DFT results

At the HSE06 with spin-orbit coupling level, orthorhombic Sc3AsSe2 (Immm) shows a narrowing of HSE06's band gap by spin-orbit coupling of 0.00 eV.
At the r2SCAN meta-GGA level, MgCd2Se3 (Imm2) shows an energy of formation of -1.00 eV/atom.